DFT results

compound; system; method; remark; forward barrier [eV]; reverse barrier [eV]
near-interface Si dangling bond with one O and two Si back-bonds at SiO2-covered Si0.75Ge0.25(001) strained to Si; 0.7 Å into the Si0.75Ge0.25 from interface 2, total charge 0, reaction: Si-F → bare Si + F in a nearby bond; RPBE; "one path at one site in one model; a lower spin state wasn't relaxed; not checked against measurements"; 2.68; 0.73
a Ga dangling bond (backed by three N) near the interface of SiO2 on the polar faces of GaN; 0.7 Å into the GaN from interface 1, the Ga face, (0001), of GaN against SiO2, total charge 0, reaction: among the atoms of Ga• + H2S, a step that breaks Ga-O, Ga-O and S-H and forms Ga-H and Ga-S; r2SCAN+rVV10; "one path at one site in one model; a more direct path may be much lower; the top is that of the reactants' approach, before the bond breaks; not checked against measurements"; 0.58; 1.70